Simulation summary

* XeF2 [#139], pressure: 4 GPa: r2SCAN+D3(BJ) lowest zone-centre optic mode frequency (negative when imaginary) 167.3 cm^-1
* Fe5CoPd2Ni2 [#123]: r²SCAN net magnetization 1.93 Bohr magnetons per atom
* Sn2Ge2SeSTe2 [#6]: PET-OMat-S (machine-learned potential) volume per atom 27.9 Å³/atom
* CoAu2CuIn [P3m1]: MACE-MPA-0 (machine-learned potential) (remark: without LO-TO splitting) highest phonon wavenumber at q = 0 (without LO–TO splitting) 204 cm^-1
* AuGeSb [#216], +3% uniaxial strain parallel to [110]: LDA reflectance (589 nm) 65.72 %, refractive index n (λ = 589 nm) 2.865, optical constant k at λ = 589 nm 4.300, refractive index n (λ = 193 nm) 0.793, optical constant k at λ = 193 nm 2.227
* CdTiN2 [#156]: TASK electron effective mass 0.32 m_0
* SrPbTe2 [#123]: PBEsol volume per atom 34.8 Å³/atom
* C2H6Zn [#14], pressure: 2 GPa: LDA computed energy gap 3.99 eV